Computed values

Formula; Space group; Method; Magnetization M [μ_B/atom]
MgAs2O6; C2/c; r2SCAN meta-GGA; 0.0